r2SCAN predicts that wurtzite Al$_{0.75}$Sc$_{0.25}$N co-doped with Ca on 4.17% of cation sites and O on 4.17% of anion sites (zero external stress, single Al$_{34}$Sc$_{12}$Ca$_{2}$N$_{46}$O$_{2}$ SQS cell, lowest-lying free (unconstrained) switching path found, 48-f.u. cell) (remark: not checked against measurements) has a switching barrier of 68.1 meV per formula unit. HSE06 on r2SCAN+rVV10 geometries predicts that (Ca, Nb)-codoped w-GaN with Ca on 25% and Nb on 12.5% of cation sites (fully relaxed, one Ga$_{30}$Ca$_{12}$Nb$_{6}$N$_{48}$ SQS, uniform switching through the layered hexagonal (P6_3/mmc) structure) (remark: not checked against measurements) has a switching barrier of 230.4 meV per formula unit. r2SCAN predicts that w-BeO:Mg with Mg at 8.33% of cation sites (fully relaxed, one Be$_{44}$Mg$_{4}$O$_{48}$ SQS, uniform switching through the layered hexagonal (P6_3/mmc) structure) (remark: not checked against measurements) has a switching barrier of 252.4 meV per formula unit and an energy of the reversed state relative to the start, with the dopants left in place of 0.3 meV per formula unit. PBEsol gives polar orthorhombic Hf$_{0.5}$Zr$_{0.5}$O$_{2}$ (Pca2₁) with C on 3.12% of anion sites, charge-compensated by vacancies on 3.12% of O sites (stress-free boundary conditions, one quasirandom Hf$_{16}$Zr$_{16}$C$_{2}$O$_{60}$ simulation cell, whole-cell polarization switching that swaps polar and spacer layers) (remark: not checked against measurements) a switching barrier of 50.5 meV per formula unit, an energy of the reversed state relative to the start, with the dopants left in place of 40.6 meV per formula unit and a spontaneous polarization (half the charge switched along c) of 47.5 μC/cm². r2SCAN+rVV10 gives polar orthorhombic Hf$_{0.5}$Zr$_{0.5}$O$_{2}$ (space group Pca2_1) with 3.12% of the cations replaced by Ga and 3.12% by P (stress-free, single Hf$_{15}$Zr$_{15}$GaPO$_{64}$ special quasirandom structure, collective polarization reversal through the nonpolar tetragonal intermediate) (remark: not checked against measurements; the tetragonal structure is distorted) a switching barrier of 41.7 meV per formula unit, an energy of the reversed state relative to the start, with the dopants left in place of -4.8 meV per formula unit and a spontaneous polarization (half the charge switched along c) of 44.6 μC/cm². r2SCAN+rVV10 predicts that Pca2₁ Hf$_{0.5}$Zr$_{0.5}$O$_{2}$ with 6.25% Tb on cation sites, compensated by vacancies on 1.56% of O sites (fully relaxed, one Hf$_{15}$Zr$_{15}$Tb$_{2}$O$_{63}$ SQS, uniform shift-across (SA) switching path through Pbcm, O passing through the cation planes) (remark: not checked against measurements) has a switching barrier of 143.6 meV per formula unit, an energy of the reversed state relative to the start, with the dopants left in place of 3.9 meV per formula unit and a spontaneous polarization (half the charge switched along c) of 66.1 μC/cm². r2SCAN gives polar orthorhombic HfO$_{2}$ (space group Pca2_1) with 9.38% of the cations replaced by Y and 9.38% by V (zero external stress, single Hf$_{26}$Y$_{3}$V$_{3}$O$_{64}$ SQS cell, lowest-lying free (unconstrained) switching path found, 32-f.u. cell) (remark: not checked against measurements; the path passes a structure below both polar states) a switching barrier of 21.3 meV per formula unit. r2SCAN+rVV10 gives the polar orthorhombic Pca21 phase of ZrO$_{2}$ with sulfur on 6.25% of the anion sites (zero stress, Zr$_{32}$O$_{60}$S$_{4}$ supercell, homogeneous switching with the polar and spacer layers exchanging roles) (remark: not checked against measurements) a switching barrier of 102.0 meV per formula unit, an energy of the reversed state relative to the start, with the dopants left in place of 79.9 meV per formula unit and a spontaneous polarization (half the charge switched along c) of 53.9 μC/cm². r2SCAN predicts that polar orthorhombic (Pca21) HfO2 with Y on 6.25% of the cation sites and compensating vacancies on 1.56% of the O sites ((111) film at -3% biaxial strain, one quasi-random Hf30Y2O63 cell, lowest unconstrained path found for polarization reversal in 32 formula units) (remark: not checked against measurements; the path passes a structure below both polar states; the saddle is unconfirmed) has a switching barrier of 25.9 meV per formula unit. HSE06 on r2SCAN+rVV10 geometries predicts that polar orthorhombic Hf$_{0.5}$Zr$_{0.5}$O$_{2}$ (space group Pca2_1) with 3.12% of the cations replaced by Si and 3.12% by Ce (stress-free boundary conditions, one quasirandom Hf$_{15}$Zr$_{15}$SiCeO$_{64}$ simulation cell, whole-cell polarization switching that swaps polar and spacer layers) (remark: not checked against measurements; may be too low, as this method's own top may lie elsewhere; another path to the same state is lower) has a switching barrier of 34.9 meV per formula unit. HSE06 on r2SCAN+rVV10 geometries gives Pca2₁ Hf$_{0.5}$Zr$_{0.5}$O$_{2}$ with 6.25% Sn on the cation sites (ε = -2% (biaxial), (111) film, Hf$_{15}$Zr$_{15}$Sn$_{2}$O$_{64}$ SQS supercell, uniform P reversal along the tetragonal-mediated path) (remark: not checked against measurements) a switching barrier of 37.8 meV per formula unit. PBEsol predicts that w-ZnS:Mg with Mg at 16.7% of cation sites (zero external stress, single Zn$_{40}$Mg$_{8}$S$_{48}$ SQS cell, lowest-lying free (unconstrained) switching path found, 48-f.u. cell) (remark: not checked against measurements) has a switching barrier of 72.3 meV per formula unit. r2SCAN+rVV10 predicts that HfO$_{2}$ in the polar orthorhombic Pca2_1 structure with Gd replacing 12.5% and Si replacing 6.25% of the cations, charge-balanced by vacancies on 3.12% of the O sites (fully relaxed, one Hf$_{26}$Gd$_{4}$Si$_{2}$O$_{62}$ SQS, uniform shift-across (SA) switching path through Pbcm, O passing through the cation planes) (remark: not checked against measurements; the polar phase is strongly distorted) has a switching barrier of 191.6 meV per formula unit, an energy of the reversed state relative to the start, with the dopants left in place of 32.5 meV per formula unit and a spontaneous polarization (half the charge switched along c) of 75.7 μC/cm². r2SCAN+rVV10 predicts that (Ca, Si)-codoped w-GaN with Ca on 16.7% and Si on 16.7% of cation sites ((0001) thin film, in-plane biaxial strain +2%, one Ga$_{32}$Ca$_{8}$Si$_{8}$N$_{48}$ quasirandom supercell, homogeneous ferroelectric switching along the path through the planar h-BN-like configuration) (remark: not checked against measurements) has a switching barrier of 430.1 meV per formula unit, an energy of the reversed state relative to the start, with the dopants left in place of 2.1 meV per formula unit and a spontaneous polarization (half the charge switched along c) of 119.8 μC/cm². r2SCAN+rVV10 predicts that Pca2₁ HfO$_{2}$ with 6.25% Gd on cation sites, compensated by vacancies on 1.56% of O sites ((111) film, 0% biaxial strain, Hf$_{30}$Gd$_{2}$O$_{63}$ SQS cell, homogeneous polarization switching via Pbcm with O crossing the cation planes) (remark: not checked against measurements) has a switching barrier of 160.5 meV per formula unit, an energy of the reversed state relative to the start, with the dopants left in place of 3.8 meV per formula unit, a spontaneous polarization (half the charge switched along c) of 66.9 μC/cm² and a spontaneous polarization (normal to the film) of 38.9 μC/cm². PBEsol predicts that Pca2₁ HfO$_{2}$ with 6.25% Lu on cation sites, compensated by vacancies on 1.56% of O sites (ε = 0% (biaxial), (001) film, Hf$_{30}$Lu$_{2}$O$_{63}$ SQS supercell, uniform P reversal along the tetragonal-mediated path) (remark: not checked against measurements) has a switching barrier of 66.1 meV per formula unit, an energy of the reversed state relative to the start, with the dopants left in place of 10.7 meV per formula unit and a spontaneous polarization (half the charge switched along c) of 50.1 μC/cm². HSE06 on r2SCAN+rVV10 geometries gives (Mg, Hf)-codoped w-AlN with Mg on 8.33% and Hf on 8.33% of cation sites ((0001) film, -1% biaxial strain, one Al$_{40}$Mg$_{4}$Hf$_{4}$N$_{48}$ SQS, lowest-barrier unconstrained switching path found, 48 f.u.) (remark: not checked against measurements) a switching barrier of 85.4 meV per formula unit. r2SCAN+rVV10 gives Gd/F co-substituted polar orthorhombic Hf$_{0.5}$Zr$_{0.5}$O$_{2}$, Gd at 12.5% of the cation sublattice and F at 6.25% of the anion sublattice (stress-free boundary conditions, one quasirandom Hf$_{14}$Zr$_{14}$Gd$_{4}$O$_{60}$F$_{4}$ simulation cell, whole-cell polarization switching that swaps polar and spacer layers) (remark: not checked against measurements) a switching barrier of 78.5 meV per formula unit, an energy of the reversed state relative to the start, with the dopants left in place of 55.5 meV per formula unit and a spontaneous polarization (half the charge switched along c) of 48.2 μC/cm². r2SCAN predicts that polar orthorhombic (Pca21) Hf0.5Zr0.5O2 ((011) film at -1% biaxial strain, one quasi-random Hf16Zr16O64 cell, uniform polarization reversal with oxygen crossing the cation planes, through Pbcm) (remark: not checked against measurements) has a switching barrier of 161.6 meV per formula unit and a spontaneous polarization (half the charge switched along c) of 67.3 μC/cm². r2SCAN+rVV10 gives wurtzite GaN with Mg on 16.7% of the cation sites and Zr on 16.7% of the cation sites ((0001) film at 0% biaxial strain, one quasi-random Ga32Mg8Zr8N48 cell, lowest unconstrained path found for polarization reversal in 48 formula units) (remark: not checked against measurements) a switching barrier of 90.4 meV per formula unit. PBEsol predicts that polar orthorhombic (Pca21) ZrO2 with Nd on 6.25% of the cation sites and compensating vacancies on 1.56% of the O sites ((111) film at +2% biaxial strain, one quasi-random Zr30Nd2O63 cell, uniform polarization reversal through the tetragonal structure) (remark: not checked against measurements; probably an upper bound; the tetragonal structure is distorted) has a switching barrier of 26.0 meV per formula unit. HSE06 on r2SCAN+rVV10 geometries gives polar orthorhombic HfO$_{2}$ (Pca2₁) with N on 3.12% of anion sites, charge-compensated by vacancies on 1.56% of O sites ((001) orientation, -2% equibiaxial strain, Hf$_{32}$O$_{61}$N$_{2}$ simulation cell, homogeneous switching through the tetragonal (T) phase) (remark: not checked against measurements) a switching barrier of 65.5 meV per formula unit. HSE06 on r2SCAN+rVV10 geometries gives (Mg, Ge)-codoped w-AlN with Mg on 12.5% and Ge on 12.5% of cation sites (fully relaxed, one Al$_{36}$Mg$_{6}$Ge$_{6}$N$_{48}$ SQS, uniform switching through the layered hexagonal (P6_3/mmc) structure) (remark: not checked against measurements) a switching barrier of 234.9 meV per formula unit. LDA predicts that wurtzite AlN with Ga on 12.5% of the cation sites and Gd on 12.5% of the cation sites (stress-free, one quasi-random Al36Ga6Gd6N48 cell, lowest unconstrained path found for polarization reversal in 48 formula units) (remark: not checked against measurements) has a switching barrier of 73.3 meV per formula unit. PBEsol predicts that polar orthorhombic ZrO$_{2}$ (space group Pca2_1) with 6.25% of the cations replaced by Al and 6.25% by Ta ((001) film, -2% biaxial strain, one Zr$_{28}$Al$_{2}$Ta$_{2}$O$_{64}$ SQS, lowest-barrier unconstrained switching path found, 32 f.u.) (remark: not checked against measurements) has a switching barrier of 25.8 meV per formula unit. PBEsol predicts that wurtzite GaN with Be on 4.17% of the cation sites and Hf on 4.17% of the cation sites (stress-free, one quasi-random Ga44Be2Hf2N48 cell, uniform polarization reversal through the layered hexagonal structure) (remark: not checked against measurements) has a switching barrier of 410.4 meV per formula unit, an energy of the reversed state relative to the start, with the dopants left in place of -1.1 meV per formula unit and a spontaneous polarization (half the charge switched along c) of 132.8 μC/cm². r2SCAN+rVV10 gives Pca2_1 Hf$_{0.5}$Zr$_{0.5}$O$_{2}$:Si with 6.25% Si on the cation sublattice and 1.56% uncompensated O vacancies on the O sublattice (stress-free boundary conditions, one quasirandom Hf$_{15}$Zr$_{15}$Si$_{2}$O$_{63}$ simulation cell, whole-cell polarization switching that swaps polar and spacer layers) (remark: not checked against measurements) a switching barrier of 28.0 meV per formula unit, an energy of the reversed state relative to the start, with the dopants left in place of 8.4 meV per formula unit and a spontaneous polarization (half the charge switched along c) of 38.2 μC/cm². r2SCAN+rVV10 predicts that wurtzite AlN with Mg on 16.7% of the cation sites and Ti on 16.7% of the cation sites ((0001) film at -3% biaxial strain, one quasi-random Al32Mg8Ti8N48 cell, lowest unconstrained path found for polarization reversal in 48 formula units) (remark: not checked against measurements) has a switching barrier of 83.6 meV per formula unit. r2SCAN+rVV10 gives polar orthorhombic ZrO$_{2}$ (space group Pca2_1) with 6.25% of the cations replaced by Ca and 12.5% by Nb (stress-free boundary conditions, one quasirandom Zr$_{26}$Nb$_{4}$Ca$_{2}$O$_{64}$ simulation cell, whole-cell polarization switching that swaps polar and spacer layers) (remark: not checked against measurements) a switching barrier of 37.8 meV per formula unit, an energy of the reversed state relative to the start, with the dopants left in place of 4.9 meV per formula unit and a spontaneous polarization (half the charge switched along c) of 52.3 μC/cm². r2SCAN+rVV10 predicts that (Ca, Hf)-codoped w-GaN with Ca on 16.7% and Hf on 16.7% of cation sites ((0001) thin film, in-plane biaxial strain -2%, one Ga$_{32}$Ca$_{8}$Hf$_{8}$N$_{48}$ quasirandom supercell, homogeneous ferroelectric switching along the path through the planar h-BN-like configuration) (remark: not checked against measurements) has a switching barrier of 418.0 meV per formula unit, an energy of the reversed state relative to the start, with the dopants left in place of -2.8 meV per formula unit and a spontaneous polarization (half the charge switched along c) of 124.3 μC/cm². r2SCAN gives (Zn, Zr)-codoped w-AlN with Zn on 16.7% and Zr on 16.7% of cation sites ((0001) thin film, in-plane biaxial strain -3%, one Al$_{32}$Zn$_{8}$Zr$_{8}$N$_{48}$ quasirandom supercell, homogeneous ferroelectric switching along the path through the planar h-BN-like configuration) (remark: not checked against measurements) a switching barrier of 505.5 meV per formula unit, an energy of the reversed state relative to the start, with the dopants left in place of -7.5 meV per formula unit and a spontaneous polarization (half the charge switched along c) of 135.5 μC/cm². LDA predicts that polar orthorhombic HfO$_{2}$ (space group Pca2_1) with 6.25% of the cations replaced by La and 6.25% by Nb (uniform switching with polar-spacer interchange, (001) film, ε$_{biax}$ = 0%, one quasirandom Hf$_{28}$La$_{2}$Nb$_{2}$O$_{64}$ cell) (remark: not checked against measurements) has a switching barrier of 49.3 meV per formula unit, an energy of the reversed state relative to the start, with the dopants left in place of -2.9 meV per formula unit and a spontaneous polarization (half the charge switched along c) of 54.7 μC/cm².